Simulation summary

At the r²SCAN+rVV10 level, the (10-14) surface of Rh2Si3Te3 (space group R-3) shows a surface energy of 1.09 J/m2.

According to r²SCAN+rVV10, the (211) cubic Ce₂Y₂O₇ surface (space group Fd-3m) has a surface energy of 1.12 J/m2.